First-principles data

- porous methylated silica glass (SiCOH) containing two CH3 groups per three Si (modeled by Si$_{27}$C$_{18}$O$_{45}$H$_{54}$), one NH3 molecule: PBE0-D3(BJ) on r²SCAN+rVV10 geometries (remark: not checked against measurements; the glass is a bond-switching model) ΔE$_{sol}$ (free gas → lowest-energy site, negative if exothermic, median over 5 cells) -0.38 eV